the reaction MoH2(EtCp)* → MoH(EtCp)* + H* on Mo(110) by harmonic transition-state theory on RPBE//rev-vdW-DF2 (remark: an adsorbate's ring lies on the surface, and has nearly left its metal) => log10 of the backward rate constant in site⁻¹ s⁻¹ at 300 °C and unit coverages 13.1
HCl* → Cl* + H* on Si-terminated tetragonal WSi2(112) with 12.1 preadsorbed F atoms per nm², periodic surface cell of 1.24 square nanometres by harmonic transition-state theory on r2SCAN+rVV10//rev-vdW-DF2 (remark: the same calculation in rev-vdW-DF2 missed its lab check on clean surfaces' barriers; the surface itself rearranges; the layer rearranges into a higher form than its reference, and a lower one may exist; the layer has a lower arrangement that the search missed; the search may have missed a lower arrangement of the layer; may include a further rebuilding of the surface; the saddle is mainly another motion than the bond's breaking) => log10 of the backward rate constant in site⁻¹ s⁻¹ at 300 °C and unit coverages -4.4